Computed values

CsRbH2 (P4/mmm), -1.2% biaxial strain in the (110) plane by PBEsol -> static permittivity 12.6